At the r²SCAN+rVV10 level, a film of bcc Nb(110) on tetragonal BaTe₃(100) shows a shortest interfacial contact distance of 2.73 Å and an interface dipole (ID) of -0.685 eV.